Calculated properties

Hg₄Se₃S (Pmn2₁, no. 31) by r2SCAN+rVV10 => density 7.91 g/cc, energy above the convex hull of competing phases 34 meV per atom, cohesive energy 1.99 eV per atom, electronic DOS g(E_F) 0.01 per eV per atom
ZrTe3 (P21/m) by r2SCAN+D4 => density 6.58 g/cc, energy above the convex hull of competing phases -10 meV per atom, electronic DOS g(E_F) 0.30 per eV per atom; vs experiment: density = 6970 kg/m³, or 6.97 g/cm³
CuZn₂Au₃Si₂Te₈ (P4̄, no. 81) by DFT-HSE06 => density 6.72 g/cc, energy above the convex hull of competing phases 31 meV per atom
Ni2(SeO3)Cl2 (Pnma) by r2SCAN+U => density 4.36 g/cc, energy above the convex hull of competing phases 57 meV per atom